Ba2Ir3O8 [R-3m] by r2SCAN → theoretical band gap 0.00 eV
CaO6TeTi [P312] by HSE06 → theoretical band gap 4.29 eV